At the Boltzmann equation in r²SCAN+U level, lanthanum chromium oxide (space group R-3c) (remark: without scattering by spins) shows a lattice thermal conductivity anisotropy κ_max/κ_min at 600 K (r2SCAN+U, BTE) of 1.27, a smallest principal value of the lattice thermal conductivity tensor at 600 K from the Boltzmann transport equation with r²SCAN+U of 1.96 W m⁻¹ K⁻¹ and a mean phonon thermal conductivity κph at 600 K calculated using r2SCAN with a Hubbard U correction of 2.10 W m⁻¹ K⁻¹.